{"formula": "amorphous In-Ga-Zn-O (In:Ga:Zn = 1:4:1)", "case": "O atom (bonded to 1 In and 2 Ga; 3.16 Å from the defect) at an O vacancy (charge +2; the missing O was bonded to 1 Ga and 2 Zn; nearest metals Ga at 2.2 Å, Zn at 2.4 Å, Zn at 2.6 Å, Ga at 3.2 Å and Ga at 3.5 Å)", "xc": "r²SCAN", "remark": "such values missed their lab check; a learned potential made the glass; includes a lasting rearrangement of the glass", "nuclear quadrupole coupling constant C_Q of ¹⁷O [MHz]": 4.30, "asymmetry parameter of the nuclear quadrupole interaction": 0.69}
{"formula": "a-In2O3", "case": "O atom (bonded to 4 In; 3.61 Å from the defect) at interstitial H (charge +1; as a hydroxyl; nearest metals In at 2.4 Å, In at 2.4 Å, In at 2.5 Å, In at 2.7 Å and In at 3.5 Å)", "xc": "HSE06 on r²SCAN geometries", "remark": "such values missed their lab check; a learned potential made the glass; the structure isn't a minimum in HSE06", "nuclear quadrupole coupling constant C_Q of ¹⁷O [MHz]": -1.49}
{"formula": "amorphous In-Ga-Zn-O (In:Ga:Zn = 1:1:2)", "case": "O atom (bonded to 2 In and 1 Ga; to 1 In and 2 Ga without the defect; 3.15 Å from the defect) at an O vacancy (charge 0; the missing O was bonded to 1 In and 2 Zn; nearest metals Zn at 1.9 Å, Zn at 2.0 Å, Ga at 2.7 Å, In at 2.7 Å and Zn at 3.5 Å)", "xc": "LAK on r²SCAN geometries", "remark": "such values missed their lab check; a learned potential made the glass", "nuclear quadrupole coupling constant C_Q of ¹⁷O [MHz]": 3.89}
{"formula": "a-In-Ga-O (cation ratio In:Ga = 1:2)", "case": "O atom (bonded to 1 In and 2 Ga; 2.60 Å from the defect) at an O vacancy holding one H (charge -1; as H on metal; the missing O was bonded to 3 Ga; nearest metals Ga at 2.0 Å, Ga at 2.0 Å, Ga at 2.6 Å, In at 3.2 Å and Ga at 3.3 Å)", "xc": "r²SCAN", "remark": "such values missed their lab check; a learned potential made the glass; metals trap two of the electrons, and in HSE06 such forms are almost never as stable as charge +1", "nuclear quadrupole coupling constant C_Q of ¹⁷O [MHz]": 5.02, "asymmetry parameter of the nuclear quadrupole interaction": 0.36}
{"formula": "a-Ga-Zn-O (cation ratio Ga:Zn = 1:1)", "case": "O atom (bonded to 1 Ga and 2 Zn at 1.81 to 2.02 Å), quenched sample no. 3, free of defects", "xc": "r²SCAN", "remark": "such values missed their lab check; a learned potential made the glass", "nuclear quadrupole coupling constant C_Q of ¹⁷O [MHz]": 3.36, "asymmetry parameter of the nuclear quadrupole interaction": 0.72}
{"formula": "amorphous In-Zn oxide (In:Zn = 5:1)", "case": "O atom (bonded to 3 In and 1 Zn; 3.23 Å from the defect) at an O vacancy (charge +2; the missing O was bonded to 3 In; nearest metals In at 2.3 Å, In at 2.5 Å, In at 3.2 Å, In at 3.6 Å and In at 3.7 Å)", "xc": "LAK on r²SCAN geometries", "remark": "such values missed their lab check; a learned potential made the glass; includes a lasting rearrangement of the glass", "nuclear quadrupole coupling constant C_Q of ¹⁷O [MHz]": 2.04}
{"formula": "amorphous In-Ga-Zn oxide (In:Ga:Zn = 1:2:1)", "case": "O atom (bonded to 2 Ga and 2 Zn; 2.80 Å from the defect) at an O vacancy holding two H (charge 0; as two H on metals; the missing O was bonded to 2 Ga and 1 Zn; nearest metals Ga at 1.7 Å, Zn at 2.6 Å, Ga at 2.6 Å, Ga at 3.1 Å and Ga at 3.1 Å)", "xc": "r²SCAN", "remark": "such values missed their lab check; a learned potential made the glass; includes a lasting rearrangement of the glass", "nuclear quadrupole coupling constant C_Q of ¹⁷O [MHz]": 1.10, "asymmetry parameter of the nuclear quadrupole interaction": 0.44}
{"formula": "a-Ga2O3", "case": "O atom (bonded to 3 Ga; 3.18 Å from the defect) at interstitial H (charge -1; as a hydroxyl; nearest metals Ga at 2.5 Å, Ga at 2.5 Å, Ga at 2.7 Å, Ga at 3.2 Å and Ga at 3.2 Å)", "xc": "r²SCAN", "remark": "such values missed their lab check; a learned potential made the glass; metals trap two of the electrons", "nuclear quadrupole coupling constant C_Q of ¹⁷O [MHz]": 4.92, "asymmetry parameter of the nuclear quadrupole interaction": 0.77}
{"formula": "a-In-Ga-O (cation ratio In:Ga = 2:1)", "case": "O atom (bonded to 2 In and 1 Ga at 1.84 to 2.21 Å), quenched sample no. 5, free of defects", "xc": "HSE06 on r²SCAN geometries", "remark": "such values missed their lab check; a learned potential made the glass", "nuclear quadrupole coupling constant C_Q of ¹⁷O [MHz]": 5.66}
{"formula": "a-In-Zn-O (cation ratio In:Zn = 1:2)", "case": "O atom (bonded to 2 In and 2 Zn at 1.93 to 2.23 Å) (the higher in coupling of 2 such), quenched sample no. 7, free of defects", "xc": "HSE06 on r²SCAN geometries", "remark": "such values missed their lab check; a learned potential made the glass; the sign means little, as η is near 1", "nuclear quadrupole coupling constant C_Q of ¹⁷O [MHz]": 3.22}
{"formula": "amorphous In-Ga-Zn-O (In:Ga:Zn = 3:2:1)", "case": "O atom (bonded to 4 In at 2.09 to 2.36 Å), quenched sample no. 5, free of defects", "xc": "r²SCAN", "remark": "such values missed their lab check; a learned potential made the glass", "nuclear quadrupole coupling constant C_Q of ¹⁷O [MHz]": 1.31, "asymmetry parameter of the nuclear quadrupole interaction": 0.57}
{"formula": "amorphous In-Ga-Zn-O (In:Ga:Zn = 2:1:2)", "case": "O atom (bonded to 1 In, 1 Ga and 1 Zn at 1.86 to 2.07 Å), quenched sample no. 6, free of defects", "xc": "r²SCAN", "remark": "such values missed their lab check; a learned potential made the glass", "nuclear quadrupole coupling constant C_Q of ¹⁷O [MHz]": 5.75, "asymmetry parameter of the nuclear quadrupole interaction": 0.49}